Computed values

crystal & space group & theory & result \\
\hline
PdPtTeS & P42212 & HSE & calculated minimum direct band gap 0.73 eV; mass density 9.14 g/cm3; energy relative to competing phases 181 meV atom⁻¹ \\
tetragonal HgZnSn$_{2}$P$_{4}$ & #121 & r²SCAN+rVV10 & mass density 5.51 g/cm3; energy relative to competing phases 31 meV atom⁻¹; E$_{coh}$ 3.07 eV/atom \\